Computed values

We ran DFT (r2SCAN) on BaPRu in P4/nmm and found that its intraband plasma energy at the r2SCAN level is 2.41 eV, its r2SCAN resistivity of a square wire of width 8 nm at 300 K is 67.2 micro-ohm cm, its r2SCAN electron-phonon resistivity at 77 K in the Ziman approximation is 7.86 micro-ohm cm, its r2SCAN phonon-limited TCR at 300 K is 0.37 % per K, its r2SCAN Drude scattering time τ at 300 K is 17.9 fs and its ratio of the resistivity along the least conductive direction to that along the most conductive is 1.85.